DFT results

* Pd3PtGe4 (space group Pm): PET-MAD-S 1.6 (machine-learned potential) (remark: without LO-TO splitting) highest zone-center phonon 229 cm⁻¹
* Hf3Pd (space group P4/mmm): r²SCAN density 13.37 g/cm³, mean distance to the nearest neighbour 2.925 Å, mean distance from Hf to its 14 nearest neighbours 3.192 Å